Computed values

With PBEsol on r²SCAN geometries, we obtain for the extrinsic stacking fault on (111) in AlP (space group F-43m) (remark: not checked against measurements) a planar fault energy of 7.3 mJ/m². With HSE06, we obtain for a carbon vacancy in 4H-SiC (on the quasi-cubic site of C, net spin 1 μB at charge +1 and 0 μB at charge 0, in a metastable form at charge 0) (remark: such barriers missed their lab check, and real ones can be far lower) an Eb (Marcus), electron capture, q = +1 of 0.18 eV, a classical hole capture barrier at charge 0 from the configuration coordinate diagram of 0.51 eV and a Marcus hole-capture barrier, q = 0 of 0.42 eV. Calculations on a free-standing (-101) film of 8 cation layers cut from monoclinic (P21/c) HfO2 (with 3 NH3 taken up on each face per 35 Å² cell) with one-shot HSE06 on r²SCAN+rVV10 orbitals and geometries (remark: this method missed its lab check; some molecules are loosely bound and turn easily; sensitive to the arrangement of H; the k-mesh can miss a band edge) yield an ionization energy (IE) from the bulk VBM to the higher of the two faces' vacuum levels of 5.41 eV and an IE from the bulk valence band edge (lower-E_vac face) of 4.89 eV. Calculations on a free pair of neutral iron and iridium atoms (lowest electronic state found, the interaction energy over the bare nuclei's repulsion) with scalar-relativistic r²SCAN (remark: not checked against measurements; lacks spin-orbit coupling, which matters here) yield a Coulomb screening function at an internuclear distance of 1.6 Å of 0.000147, a Coulomb screening function at an internuclear distance of 1.8 Å of -0.000125 and a Coulomb screening function at an internuclear distance of 2 Å of -0.000229.